DFT results

At the r2SCAN+rVV10 level, one N2 molecule in amorphous HfAl2O5 (at one cell's lowest site, centred 2.13 Å from the nearest atom of the undisturbed glass, closest contact N to Al 2.20 Å, at rest) (remark: a learned potential made the glass; bonds of the glass change; for the intact gas, which may also react with the glass) shows a net AIM charge on the molecule of -0.18 e, a bond distance within the molecule of 1.107 angstrom, a largest atomic displacement u_max (glass atoms only) of 0.51 angstrom and a deformation energy of the glass of 0.65 eV.